First-principles data

Crystal; Space group; System; Theory; Remark; Result
Hg₂Se₂TeZn; I-4m2; -; Stillinger-Weber (force field); -; "shear modulus (Hill average) 16.78 GPa; Young's modulus (Hill average) 45.32 GPa; elastic constant C11 71.57 GPa; elastic constant C12 35.36 GPa; elastic constant C13 42.64 GPa; elastic constant C33 71.15 GPa"
HfMoSe₂Te₂; P-6m2; -; optB88-vdW; -; volume 25.4 Å³/atom
MgO₂Zn; C2/m; under an applied pressure of 2.5 GPa; GGA-PBEsol; -; volume 9.4 Å³/atom
Cr₄N; Cmmm; under an applied pressure of 2.5 GPa; r2SCAN meta-GGA; -; density of states within about 0.2 eV of the Fermi level 1.063 states/eV per atom
AsBa₄BrSe₂; P2/m; -; r2SCAN meta-GGA; -; hole mass (harmonic mean over directions) 0.536 m_e
Cd₃SnZn₂; P4/mmm; -; HSE06 hybrid DFT; -; lowest optical phonon at the zone centre (negative if imaginary) -35.80 cm⁻¹
F₅InSn; Immm; -; r²SCAN+SOC; doubtful; hole mass (harmonic mean over directions) 1.936 m_e
BaLaNO; R3m; -; r2SCAN meta-GGA; -; electron effective mass 0.67 m_e
MoNb₆; C2/m; -; GGA-PBEsol; -; "density of states within about 0.2 eV of the Fermi level 1.204 states/eV per atom; shear modulus (Hill average) 34.03 GPa; Young's modulus (Hill average) 96.43 GPa; Poisson's ratio (Hill average) 0.417; longitudinal speed of sound in a polycrystal 5.136 km/s; transverse speed of sound in a polycrystal 1.940 km/s"
Y2O2Se; P-3m1; -; PET-OMAD-S (machine-learned potential); -; "mean lattice thermal conductivity at 300 K 14.31 W/(m K); lattice thermal conductivity across the c axis at 300 K 14.98 W/(m K); lattice thermal conductivity along the c axis at 300 K 12.96 W/(m K); mean lattice thermal conductivity at 300 K with a single isotope of each element 14.85 W/(m K)"
PtPdAgMg; Pmmm; -; HSEsol; -; calculated band gap 0.00 eV
P₂SeTe₂; R-3m; -; r²SCAN+D3(BJ); without LO-TO splitting; highest zone-center phonon 331 cm-1